* HfSnO4 (Cmmm, orthorhombic): SevenNet-0 (machine-learned potential) volume 13 Å³/atom
* CaMg2H6 (P4/mmm, tetragonal), +2.4% biaxial strain parallel to (110): r²SCAN lattice strain perpendicular to the (110) planes -1.186 %